Within PET-OMat-S (machine-learned potential), WPt₂Cu (P4/mmm) (remark: without LO-TO splitting) is found to have a top zone-centre optical mode of 199 cm^-1.

Al₂Pd₃Zn (P4/mmm) was studied in HSE06, where its V/N equals 14.2 Å³/atom.